Simulation summary

compound  theory  log10 of the specific contact resistance in Ω cm²
gallium dopant replacing silicon at site 1 of atomic plane 3 (coordinated by 4 Si) at the interface between silicon and amorphous Co0.50Si0.50, sample 3  a tunnelling model on r2SCAN (our DFT code, unrelaxed, k points: 4)  -9.34
As_Ge in the amorphous layer of the a-Ti0.50(Si,Ge)0.50/Si0.5Ge0.5 contact (sample 11, site 3, neighbors: 1 Ti + 3 Ge)  a tunnelling model on HSE06+SOC  -8.54
Ga for Si in plane 3 (site 1, with 4 Si as neighbours) at a contact of amorphous Ti0.50Si0.50 on Si, wide sample 6  a tunnelling model on r2SCAN (VASP, relaxed)  -9.17
Sn for Si in plane 4 (site 1, with 4 Si as neighbours) at a contact of amorphous Zr0.50Si0.50 on Si, sample 2  a tunnelling model on r2SCAN (VASP, relaxed)  -9.16
Al_Si defect coordinated to 1 Ti and 4 Si at site 1 in plane 2 of Si/a-Ti0.50Si0.50 junction sample 7  a tunnelling model on HSE06+SOC  -8.89
Al for Ge in plane 2 (site 4, with 1 Ti, 3 Ge and 1 Si as neighbours) at a contact of amorphous Ti0.33(Si,Ge)0.67 on Si0.5Ge0.5, sample 4  a tunnelling model on HSE06 (VASP, unrelaxed)  -9.00
Ga_Si in the film at the a-Ti0.50(Si,Ge)0.50/Si0.5Ge0.5 interface (sample 11, site 1, coordination: 2 Ge, 2 Si)  a tunnelling model on r2SCAN (our DFT code, on VASP's structure, k points: 4)  -9.25
As substituting for Si in plane 5 (site 3, 4 Si neighbors) at the a-Ti0.50Si0.50/Si interface, wide sample 2  a tunnelling model on r2SCAN (VASP, relaxed, k points: 4)  -9.49